{"compound": "cubic diamond (C)", "system": "Pd_{C} center, charge 0, spin 1, about C3v symmetry, nucleus: C with 4 C at 1.48 to 1.56 Å, 2.59 Å from the atom with the most spin, mean of 6 alike", "method": "hybrid DFT (HSE06)", "A(¹³C) principal value (smallest in magnitude) [MHz]": -4.05, "middle principal component of the carbon-13 HFC tensor (ordered by magnitude) [MHz]": -5.45, "principal ¹³C hyperfine coupling constant of largest magnitude [MHz]": -6.55, "core-polarization contribution to the ¹³C isotropic hyperfine coupling constant [MHz]": 0.75}